Calculated properties

PBE+rVV10L predicts that ordered Sc0.5Al0.5HfZrN in #156 (remark: doubtful: it includes the strain energy of another functional's geometry) has a mixing enthalpy with respect to P-6m2 ScHf4AlN2 and P-6m2 ScZr4AlN2 of -1.472 meV atom⁻¹.

PBE+rVV10L gives ordered Sc0.5Al0.5Hf1.5Zr0.5N in #156 (remark: doubtful: it includes the strain energy of another functional's geometry) a mixing enthalpy with respect to P-6m2 ScHf4AlN2 and P-6m2 ScZr4AlN2 of 2.063 meV atom⁻¹.